Crystal, Case, Functional, Remark, ΔEr with respect to the isolated gas molecule and the empty glass host (exothermic if < 0) [eV]
borophosphosilicate glass (BPSG) with 3 B and 2 P atoms per 14 Si atoms (Si28B6P4O75 cell), "reaction P-O + HBr → P-Br + H-O of one molecule with one P-O bond, one representative 1.56 Å P–O bond in a 138° P–O–Si linkage, with 4 O ligands on the attacked P and 1 P and 1 Si on the leaving O", PBE0-D3(BJ) on r²SCAN+rVV10 geometries, the same calculation in r2SCAN+rVV10 missed its lab check on reaction energies; the glass is a bond-switching model, 0.71